Compound & System & Functional & Remark & Result \\
\hline
t-HfO$_{2}$ (112) slab in vacuum (P42/nmc, 8 cation layers) & indexed on a 3.6 × 3.6 × 5.2 Å cell, with 1 HF taken up on each face per 36 Å² cell & r2SCAN+rVV10 & not checked against measurements; it may have no barrier to the lower form; only metastable & interlayer spacing between cation layers 1 and 2 (numbered from the surface, averaged over both faces) 1.654 Å; interlayer spacing between cation layers 2 and 3 (numbered from the surface, averaged over both faces) 1.864 Å; interlayer spacing between cation layers 3 and 4 (numbered from the surface, averaged over both faces) 1.816 Å; interlayer spacing between cation layers 4 and 5 (numbered from the surface, averaged over both faces) 1.787 Å \\
unsupported 6-cation-layer (001) slab cleaved from ferroelectric o-ZrO$_{2}$ (Pca21) & polar axis c, with 2 × (OH⁻ added on the positive face and H⁺ added on the negative face) per 27 Å² cell, faces named by its polarization as cut & r2SCAN+rVV10 & not checked against measurements; the film left that phase as it relaxed, and what it became depends on the search & cation interlayer distance d_1,2, counted from the positive polar face 2.638 Å; cation interlayer distance d_2,3, counted from the positive polar face 2.623 Å; cation interlayer distance d_3,4, counted from the positive polar face 2.626 Å; cation interlayer distance d_4,5, counted from the positive polar face 2.624 Å; cation interlayer distance d_5,6, counted from the positive polar face 2.638 Å \\
unsupported 8-cation-layer (101) slab cleaved from ferroelectric o-Hf$_{0.5}$Zr$_{0.5}$O$_{2}$ (Pca21) & polar axis c, Hf and Zr in alternate planes, with 4 H2O taken up on each face per 37 Å² cell & r2SCAN+rVV10 & not checked against measurements; it may have no barrier to the lower form; only metastable & cation interlayer distance d_1,2, counted from the positive polar face 1.705 Å; cation interlayer distance d_2,3, counted from the positive polar face 1.856 Å; cation interlayer distance d_3,4, counted from the positive polar face 1.848 Å; cation interlayer distance d_4,5, counted from the positive polar face 1.830 Å; cation interlayer distance d_5,6, counted from the positive polar face 1.840 Å; cation interlayer distance d_6,7, counted from the positive polar face 1.836 Å \\